According to B3LYP, monoclinic beryllium zinc cadmium selenide Be2ZnCdSe4 [Pm] (remark: doubtful: it includes the strain energy of another functional's geometry) has a mixing energy relative to BeZnSe2 and BeCdSe2 in the Pmn21 structure of 6.678 meV/atom.